Computed values

According to rev-vdW-DF2, H on PtSi(011) (b < a < c), Si-terminated and precovered with 10.1 F adatoms/nm² (1.58 nm² cell) (remark: the surface itself rearranges; the layer rearranges into a lower form than its reference; the layer has a lower arrangement that the search missed; may include a further rebuilding of the surface) has a minimum bond length from adsorbed-species hydrogen to surface platinum of 1.59 angstrom.